First-principles data

r²SCAN gives magnesium cadmium zinc sulfide (MgCdZn₂S₄) (space group P4̄2m) (biaxially strained by -1% in the (001) plane) (remark: without LO-TO splitting) a highest phonon wavenumber at q = 0 (without LO–TO splitting) of 363 cm-1.

MACE-MPA-0 (machine-learned potential) gives As₃Au₄PSr₄ (space group Imm2) (biaxially strained by -0.5% in the (001) plane) (remark: without LO-TO splitting) a highest phonon wavenumber at q = 0 (without LO–TO splitting) of 268 cm-1.

HSE03+SOC predicts that the Ti-Mo-Ni compound Ti₂MoNi (space group P4/mmm) (remark: without LO-TO splitting) has a highest phonon wavenumber at q = 0 (without LO–TO splitting) of 322 cm-1.

PET-OMAD-S (machine-learned potential) predicts that LaNRh₂Si₂ (space group I4/mmm) (biaxially strained by +3% in the (100) plane) (remark: without LO-TO splitting) has a highest phonon wavenumber at q = 0 (without LO–TO splitting) of 877 cm-1.

PET-OMat-S (machine-learned potential) gives magnesium lead tin sulfide (MgPb₂SnS₄) (space group P2/m) (uniaxial strain ∥ [100]: -1.2%) (remark: without LO-TO splitting) a highest phonon wavenumber at q = 0 (without LO–TO splitting) of 235 cm-1.

HSE06 gives sodium silver zirconium telluride (NaAg₃ZrTe₄) (space group P4̄3m) (remark: without LO-TO splitting) a highest phonon wavenumber at q = 0 (without LO–TO splitting) of 233 cm-1.

PBEsol predicts that TaTe4 (space group P4/mcc) (remark: without LO-TO splitting) has a highest phonon wavenumber at q = 0 (without LO–TO splitting) of 182 cm-1.

r²SCAN+D3(BJ) gives SSe₂Sn₂Te (space group Cm) (remark: without LO-TO splitting) a highest phonon wavenumber at q = 0 (without LO–TO splitting) of 349 cm-1.